Calculated properties

Cs2AuCl in Fm-3m; DFT (PBEsol) (remark: without LO-TO splitting); highest zone-center phonon 88 cm-1